Computed values

copper (Cu) [Fm-3m], Ge substituting for Cu at the unstable stacking fault for 1/6[11-2] slip on (111) by PBEsol on r2SCAN geometries (remark: not checked against measurements) → segregation energy at the site closest to the fault plane (negative = bound) -0.094 eV
amorphous SiO2 film surface with an areal OH density of 4.1/nm², reaction O-H* + Ru(acac)2(CO)2 → O-Ru(acac)(CO)2* + Hacac (Ru(acac)2(CO)2 = bis(acetylacetonato)dicarbonylruthenium) at a full inhibitor layer of (dimethylamino)trimethylsilane (bound by SiMe3(NMe2) + H* → SiC3H9* + C2H7N; 2.8 per nm²), less one molecule per cell,, in-plane cell area 1.45 nm², pressure of the gas 10 Pa by transition-state theory on optB88-vdW//r2SCAN+rVV10 (remark: not checked against measurements; crowded by its periodic images; from a constrained structure, not a true saddle; one patch of a glass that a learned potential made; the slab has a lower form; the top may be a constrained point on the way into the layer; with estimated vibrations) → log10(r_net / s⁻¹) per site at 150 °C, competing reactions neglected -10.3, log10(r_net / s⁻¹) per site at 250 °C, competing reactions neglected -9.1, log10(r_net / s⁻¹) per site at 350 °C, competing reactions neglected -8.2
gas-phase dissociative ionization e⁻ + SnMe3Ph → SnMe3 + Ph⁺ + 2 e⁻ by ωB97M-V//ωB97X-D3(BJ) (remark: not checked against measurements) → thermochemical reaction threshold ΔE(0 K) 11.51 eV
isolated system of one neutral calcium atom and one neutral krypton atom, zero of energy at infinitely separated atoms, lowest electronic state obtained by scalar-relativistic Hartree-Fock (remark: not checked against measurements) → interaction energy at a separation of 3.25 Å 0.401 eV, interaction energy at a separation of 3.5 Å 0.278 eV, interaction energy at a separation of 3.75 Å 0.190 eV, interaction energy at a separation of 4 Å 0.127 eV
stack of Al2O3 on Ga-terminated GaAs(001), interface 1, the upper cation-terminated (001) face of GaAs against Al2O3 by TASK (remark: one small model of the interface; the same calculation in HSE06 missed its lab check) → hole barrier from GaAs into amorphous Al2O3 (VBM of GaAs minus VBM of amorphous Al2O3) 2.35 eV, conduction band offset (CBO) of amorphous Al2O3 relative to GaAs, positive if the amorphous Al2O3 CBM is higher 2.21 eV
a-Si3N4 with an areal density of 4.3 per nm² for NH2 and 4.3 per nm² for NH, bis(ethylcyclopentadienyl)ruthenium adsorbed on a full inhibitor layer of HCOOH (bound by HCOOH + NH2* → CHO2* + NH3; 4.3 per nm²), 1.16 nm² supercell by r2SCAN+rVV10 (remark: one patch of a glass that a learned potential made; the slab has a lower form) → shortest distance from the molecule's H to the surface's Si 2.98 Å, z(Ru, precursor) − z(top heavy atom, undisturbed layer) 1.4 Å, sum of the Bader net atomic charges over the adsorbed molecule 0.03 e
reaction WO2Cl2(g) + 5 SiH3N(CH3)2(g) → WSi2(s) + 5 CH3NCH2(g) + SiCl2(g) + 2 SiO(g) + 10 H2(g) by r2SCAN+rVV10//rev-vdW-DF2 (remark: this method missed its lab check, putting depositions too far uphill) → ΔE_elec of reaction 10.98 eV, ΔG at 200 °C with each gas at 1 bar 2.48 eV, ΔG at 300 °C with each gas at 1 bar 0.97 eV, ΔG at 400 °C with each gas at 1 bar -0.54 eV
the reaction BF2* → BF* + F* on Ir(211) by rev-vdW-DF2 (remark: not checked against measurements) → ΔE of reaction with adsorbates at infinite separation 0.06 eV
B–O bond scission by HF(aq) in the B(OH)2-OSi(OH)3 cluster model of borosilicate glass, plus 3 explicit H2O, etchant conc. 1 M, proceeding associatively by PBE0-D3(BJ)/SMD//B3LYP-D4 (remark: this method missed its lab check) → Gibbs energy of activation at 25 °C taken as the largest increase from the reactants or any preceding minimum 47.3 kJ/mol, log10(k_Eyring/s⁻¹) per bond at 25 °C with 1 mol/L etchant 4.5
silicon (100)-(2×1) with a single chlorine on each dimer atom, etch step Cl(g) → Cl (on its neighbour Si), with the surface's Ge-Si (the named bond) parted (the first reaction of Cl• near the Ge-Si dimer bond of (*Si)2(*SiCl)GeCl; Ge in place of the reacting Si atom), 1.18 nm² surface cell by r2SCAN+rVV10 (remark: its electronic state is in doubt; the etchant has already bound at the start; the saddle may be that of another motion; without the halogen atom's spin-orbit coupling) → zero-point correction to the apparent activation barrier, measured from the separated reactants 0.01 eV
clean (110) surface of tungsten, reaction AlMe3 → AlMe2* + Me* (AlMe3 = trimethylaluminium) at a full inhibitor layer of butanethiol (bound by BuSH → C4H9* + S* + ½ H2; 2.7 per nm²), less one molecule per cell,, in-plane cell area 1.48 nm², pressure of the gas 10 Pa by transition-state theory on r2SCAN+rVV10 (remark: not checked against measurements; from a constrained structure, not a true saddle; the product can fall back, so it assumes a further step that takes 1 s; with estimated vibrations) → log10(r_net / s⁻¹) per site at 150 °C, competing reactions neglected 4.2, log10(r_net / s⁻¹) per site at 250 °C, competing reactions neglected 3.6, log10(r_net / s⁻¹) per site at 350 °C, competing reactions neglected 3.0
bare TiN(100), reaction Ru(EtCp)(dmpd) → Ru(EtCp)* + dmpd* (Ru(EtCp)(dmpd) = (2,4-dimethylpentadienyl)(ethylcyclopentadienyl)ruthenium) at a full inhibitor layer of acetic acid (bound by AcOH → C2H3O2* + ½ H2; 5.6 per nm²), less one molecule per cell,, 1.78 nm² cell, gas at 10 Pa by transition-state theory on optB88-vdW//r2SCAN+rVV10 (remark: not checked against measurements; a product has no bond to the surface, and might desorb; from a constrained structure, not a true saddle; with estimated vibrations) → log10(r_net / s⁻¹) per site at 150 °C, competing reactions neglected -24.0, log10(r_net / s⁻¹) per site at 250 °C, competing reactions neglected -18.7, log10(r_net / s⁻¹) per site at 350 °C, competing reactions neglected -16.0
gaseous Ga(allyl), name: (allyl)gallium by ωB97M-V without VV10//ωB97X-D3(BJ) (remark: not checked against measurements) → mean electronic polarisability at zero frequency 11.2 Å^3
amorphous In-Ga-Zn oxide (In:Ga:Zn = 2:1:3), O atom (bonded to 1 In and 3 Zn; 2.98 Å from the defect) at interstitial H (charge -1; as a hydroxyl; nearest metals Zn at 2.4 Å, Zn at 2.6 Å, In at 2.7 Å, In at 2.7 Å and Zn at 2.8 Å) by r2SCAN (remark: such values missed their lab check; a learned potential made the glass; it may ionize in a larger cell; metals trap two of the electrons, and in HSE06 such forms are almost never as stable as charge +1; includes a lasting rearrangement of the glass) → ¹⁷O quadrupole coupling constant (C_Q) 2.77 MHz, electric field gradient asymmetry parameter 0.82
pristine (110) facet of Mo, ordered monolayer of the thiol C4H10S (R-SH → RS* + ½ H2, R = butyl) by r2SCAN+rVV10 on rev-vdW-DF2 geometries (remark: this kind of calculation missed its lab check) → energetically most favorable coverage on a per-molecule basis (out of 3.58, 4.09 and 4.77) 3.58 molecules/nm²
wurtzite zinc oxide, La_{Zn} center, q = +1, defect density 1×10²⁰ cm⁻³, without phonon-carrier scattering, orientational average by PBEsol (partly with r2SCAN force constants) + T-matrix and Boltzmann transport (remark: the same calculation in r2SCAN missed its lab check on dopants that give free carriers; the defect's scattering is probably a little low) → lattice thermal conductivity at room temperature with a boundary scattering length of 20 nm 8.42 W m⁻¹ K⁻¹, lattice thermal conductivity at room temperature with a boundary scattering length of 100 nm 14.0 W m⁻¹ K⁻¹, lattice thermal conductivity at room temperature with a boundary scattering length of 1000 nm 19.4 W m⁻¹ K⁻¹